First-principles data

formula & system & theory & remark & transition level above valence band of amorphous In2O3 (+4/+3) [eV] & transition level above valence band of amorphous In2O3 (+3/+2) [eV] & transition level above valence band of amorphous In2O3 (+2/+1) [eV] \\
\hline
O vacancy with extra NH, near the a-HfO$_{2}$/a-In$_{2}$O$_{3}$ interface & 2.0 Å from interface 1 on the amorphous HfO$_{2}$ side & TASK & one site in one model; a metastable level in HSE06; the passivant doesn't stay bonded at the defect; includes a wider rearrangement of the stack; the same calculation in HSE06 missed its lab check & 1.13 & 1.23 & 1.63 \\